HSE06 gives a defect pair of substitutional Mg on the Ga site and substitutional Be on the Ga site in GaN (gallium nitride) a double acceptor level (−1/−2) above E_v of 0.93 eV and a double acceptor level (−1/−2) below E_c of 2.26 eV.

DD-RSH-CAM gives a Ba vacancy in orthorhombic BaGeOF4 (#57) a transition level (+2/−1) above E_v of 2.91 eV, a transition level (+2/−1) below E_c of 6.39 eV, a double acceptor level (−1/−2) above E_v of 3.65 eV and a double acceptor level (−1/−2) below E_c of 5.65 eV.

r²SCAN with HSE06 band edges predicts that N on O's site in GeAt4O12 (P-1) (site 2i at 0.19 0.04 0.19) (remark: further charges may be stable) has a transition level (+3/−1) above E_v of 1.25 eV and a transition level (+3/−1) below E_c of 2.05 eV.

DD-RSH-CAM gives a S vacancy in rhombohedral Cd5SeS4 (#160) (site 3a at 0 0 0.25) (remark: further charges may be stable) a transition level (+2/0) above E_v of 1.43 eV and a transition level (+2/0) below E_c of 0.79 eV.